Calculated properties

Calculations on triclinic Si<sub>4</sub>As<sub>2</sub>O<sub>11</sub> (space group P1, no. 1) with G₀W₀@r2SCAN (with r2SCAN's spin-orbit coupling added) yield a calculated direct QP gap (G₀W₀+SOC) of 8.37 eV and a calculated ΔE<sub>g</sub> (direct minus fundamental, SOC-corrected G0W0) of 0.09 eV.